Computed values

Compound & Symmetry & System & Method & Remark & Calculated band gap [eV] & measured \\
\hline
YSc2In2N5 & No. 160 & R3m order with 12% unlike pairs & DFT (PBEsol) & - & 0.79 & - \\
LuScAl2O6 & No. 44 & on the lattice of LaScAl2O6 & HSE06 hybrid DFT & - & 5.36 & - \\
rutile-type NiF2 & - & +1.6% biaxial strain in the (001) plane & HSE06 hybrid DFT & - & 5.93 & unstrained NiF2 (P42/mnm): band gap 9.0 eV \\
α-CsPbBr3 & - & - & DFT (PBEsol) & - & 1.42 & - \\
CrGaS2I2 & No. 25 & - & r2SCAN meta-GGA & - & 0.87 & - \\
alpha-quartz SiO2 & No. 154 & - & mBJ & - & 8.39 & band gap 8.9 eV (hexagonal, direct) \\
Mg2ZnO3 & I4/mmm & +1.6% biaxial strain in the (001) plane & GW (G₀W₀@PBE) & - & 4.31 & - \\
KMgLaMoO6 & No. 216 & - & PBE0@PBE & - & 4.51 & - \\
anatase (TiO2) & - & at 9 GPa & GW (G₀W₀@PBE) & - & 3.52 & TiO2 (anatase, I41/amd) at ambient pressure: band gap 3.2 eV (bulk) \\
Zr3SiO8 & P4/mmm & on the lattice of Zr3TiO8 & DFT (PBE) & - & 0.49 & - \\
Ge3Si & No. 160 & +3.6% shear strain between [0001] and [11-20] & DFT-LDA & doubtful: the gap is so narrow that the bands may be crossed or inverted & 0.09 & - \\
Sn2HfTiO6 & No. 107 & - & HSE03 & - & 2.17 & - \\
Zr3Ge3N8 & No. 146 & -1% biaxial strain in the (0001) plane & GLLB-SC & - & 3.87 & - \\
Nb2VN3 & C2/m & +2% biaxial strain in the (001) plane & DFT (PBEsol) & - & 0.00 & - \\
t-HfO2 & - & at 2.5 GPa & HSE06@PBE & - & 6.47 & HfO2 (phase not stated) at ambient pressure: band gap 5.9 eV \\
KLaSn2O6 & No. 38 & +2% biaxial strain in the (010) plane & HSE06@PBE & - & 2.38 & - \\
La5Si3 & No. 140 & +3.6% shear strain between [100] and [001] & DFT (PBEsol) & - & 0.00 & unstrained La5Si3 (I4/mcm): band gap 0 eV (a metal, no gap) \\
In2GaAlO6 & No. 187 & - & HSE06@PBE & - & 3.45 & - \\
Mg6S5Se & No. 156 & - & PBE0@PBE & - & 4.46 & - \\
RhRuAl2 & No. 123 & on the lattice of RhCoAl2 & WC & - & 0.00 & - \\
VOCl & - & sheet & rSCAN & - & 0.00 & - \\
Sb2SeTe2 & - & sheet, +1% uniaxial strain along a shortest lattice vector & HSE06@PBE & - & 1.13 & - \\
Bi4Te3Se3 & - & sheet & DFT (PBE) & - & 0.86 & - \\
AlTaO4 & No. 12 & -2.4% biaxial strain in the (001) plane & PBE0@PBE & - & 6.73 & - \\
ZrSiC2 & No. 186 & - & LAK & - & 0.91 & - \\
Al2O3 & No. 160 & at 7.5 GPa & HSE06@PBE & - & 6.25 & Al2O3 (phase not stated) at ambient pressure: band gap 8.86 eV (perpendicular) \\
In2Ga3AlN6 & No. 8 & -1.5% biaxial strain in the (001) plane & DFT-LDA & - & 1.08 & - \\
GeSi2 & No. 164 & - & WC & - & 0.45 & - \\
Cd3Hg2ZnTe6 & No. 156 & - & HSE06 hybrid DFT & - & 0.82 & - \\
GaAlN2 & No. 160 & +6.75% shear strain between [11-20] and [1-100] & PBE0@PBE & - & 4.37 & - \\
Se2S & No. 5 & -2% biaxial strain in the (001) plane & HSE06@PBE & - & 1.40 & - \\
NiAuAg6In4 & No. 8 & +2% biaxial strain in the (010) plane & r2SCAN meta-GGA & - & 0.00 & - \\